Calculated properties

At the r2SCAN meta-GGA level, a (211)-oriented Zn₂Ti₃O surface in P4₁32, #213 shows a work function of 3.7 eV.